First-principles data

Q: What does DFT-PBEsol give for a neutral magnesium-site vacancy in monoclinic ordered Mg0.25Cd0.75Se0.5Te0.5 in Pm, monoclinic (32-atom cell)?
A: The theoretical largest gap near EF is 0.464 eV and the theoretical energy of the lowest unoccupied state relative to the highest occupied state is 0.000 eV.

Task: estimate the DFT-PBE result for neutral interstitial aluminum in trigonal Al3Ga2InN6 in P3m1, trigonal (48-atom cell).
Answer: theoretical largest gap near EF 0.561 eV and theoretical energy of the lowest unoccupied state relative to the highest occupied state 0.046 eV